DFT results

compound	case	method	remark	harmonic wavenumber [cm-1]
α-cristobalite SiO2(101) with 4.9 single silanols per nm²	band of the scissor of CH2 bonded to C and Zn (one mode per cell) at the reacting site after the step O-SiMe3* + ZnEt2 → O-ZnEt* + SiMe3Et (earlier: SiMe3(NMe2) binds at O-H and loses NMe2 as HNMe2), 1.6 nm² cell	r²SCAN+rVV10	such values missed their lab check in r2SCAN+rVV10; the product may have lower forms	1459